We ran RPBE on rescaled r2SCAN geometries on an additional Ar atom in a-TaN (mean over cells, most stable site half filled in equilibrium with ideal Ar gas) (remark: not checked against measurements; a most stable site has a host atom moved to another place, and a lower one may have been missed; a learned potential made the glass) and found that its base-10 logarithm of the gas pressure in bar at 25 °C is 75.3, its base-10 logarithm of the gas pressure in bar at 100 °C is 61.5 and its base-10 logarithm of the gas pressure in bar at 400 °C is 37.1.